With r2SCAN+rVV10, we obtain for the etch step (*Si)GeCl3 + H2O(g) → *SiH + GeCl3(OH)(g) (H2O breaking the last Ge-Si back bond) on (111)-oriented silicon in which every top surface atom carries one H atom (periodic slab with a lateral area of 1.15 nm²) a change in zero-point energy from the adsorbed reactant to the transition state of -0.12 eV, a transition-state ZPVE relative to that of the separated reactants of -0.07 eV, a vibrational zero-point correction to ΔE_ads of the unreacted molecule of 0.04 eV and a ZPE contribution to the overall reaction energy (reactants and products both separated) of -0.02 eV.